[r2SCAN+rVV10 with independent particles and HSE06's gap, where absorption reaches 1 per μm] In-Sn compound In2Sn17 in P1 (remark: by direct transitions alone, 0.16 eV above the indirect gap): threshold energy hν for an absorption coefficient of 1 per micron = 1.09 eV
[r2SCAN with independent particles and HSE06's gap, where absorption reaches 1 per μm] barium nickel oxide Ba2NiO3 in Immm, gap: HSE06, wavelength: 589, thickness: 500 (remark: by direct transitions alone, 0.83 eV above the indirect gap): threshold energy hν for an absorption coefficient of 1 per micron = 3.37 eV
[r2SCAN+rVV10 with independent particles and HSE06's gap, where absorption reaches 1 per μm] magnesium phosphide MgP4 in P2_1/c (remark: by direct transitions alone, 0.66 eV above the indirect gap): threshold energy hν for an absorption coefficient of 1 per micron = 1.82 eV
[r2SCAN+rVV10 with independent particles and HSE06's gap, where absorption reaches 1 per μm] Si2CN4 in Aea2 (remark: by direct transitions alone, 0.26 eV above the indirect gap): threshold energy hν for an absorption coefficient of 1 per micron = 6.04 eV
[an independent-particle absorption spectrum (r2SCAN, shifted to HSE06's gap)] α-Al2O3: threshold energy hν for an absorption coefficient of 1 per micron = 8.14 eV, IPA optical dielectric constant = 2.92, long-wavelength birefringence in the independent-particle approximation = 0.010, index of refraction n(λ → ∞) at the independent-particle level = 1.71, birefringence at 589 nm (if below the direct band gap) = 0.010, refractive index at 589 nm (for photon energies below the direct gap) = 1.72; vs measured: electronic permittivity = 3.1 (single crystal, 300 K), size of the birefringence = 0.0081 (sapphire, single crystal, at 600 nm), refractive index = 1.768 (sapphire, single crystal, at 589.29 nm, 298 K)
[r2SCAN+rVV10 with independent particles and HSE06's gap, where absorption reaches 1 per μm] NaCuS in Cmcm (remark: by direct transitions alone, 0.73 eV above the indirect gap): threshold energy hν for an absorption coefficient of 1 per micron = 3.40 eV
[an independent-particle absorption spectrum (r2SCAN, shifted to HSE06's gap)] potassium gold hydride K2AuH3 in C2/c (remark: by direct transitions alone, 0.04 eV above the indirect gap): threshold energy hν for an absorption coefficient of 1 per micron = 1.85 eV
[r2SCAN+rVV10 with independent particles and HSE06's gap, where absorption reaches 1 per μm] Tc2O5F4 in P-1 (remark: by direct transitions alone, 0.10 eV above the indirect gap): threshold energy hν for an absorption coefficient of 1 per micron = 3.49 eV
[r2SCAN+rVV10 with independent particles and HSE06's gap, where absorption reaches 1 per μm] tin niobium chloride SnNbCl7 in Cm: threshold energy hν for an absorption coefficient of 1 per micron = 2.62 eV
[r2SCAN+rVV10 with independent particles and r2SCAN+rVV10's gap, where absorption reaches 1 per μm] CsLuInAsTe2 in Cmcm: threshold energy hν for an absorption coefficient of 1 per micron = 1.77 eV
[r2SCAN+rVV10 with independent particles and HSE06's gap, where absorption reaches 1 per μm] Ba2AsI in R-3m: threshold energy hν for an absorption coefficient of 1 per micron = 1.83 eV
[r2SCAN+rVV10 with independent particles and HSE06's gap, where absorption reaches 1 per μm] CsAsO2 in Cc, gap: HSE06, wavelength: 589, thickness: 500 (remark: by direct transitions alone, 0.09 eV above the indirect gap): threshold energy hν for an absorption coefficient of 1 per micron = 4.57 eV
[r2SCAN+rVV10 with independent particles and r2SCAN+rVV10's gap, where absorption reaches 1 per μm] chalcopyrite SnCdP2: threshold energy hν for an absorption coefficient of 1 per micron = 0.97 eV
[r2SCAN with independent particles and r2SCAN's gap, where absorption reaches 1 per μm] Na5As2H in Amm2: threshold energy hν for an absorption coefficient of 1 per micron = 1.03 eV
[r2SCAN+rVV10 with independent particles and HSE06's gap, where absorption reaches 1 per μm] sodium telluride Na2Te2 in Pbam (remark: by direct transitions alone, 1.06 eV above the indirect gap): threshold energy hν for an absorption coefficient of 1 per micron = 1.77 eV
[r2SCAN with independent particles and HSE06's gap, where absorption reaches 1 per μm] barium titanium tin oxide BaTi2SnO6 in R3m (remark: by direct transitions alone, 0.21 eV above the indirect gap): threshold energy hν for an absorption coefficient of 1 per micron = 2.87 eV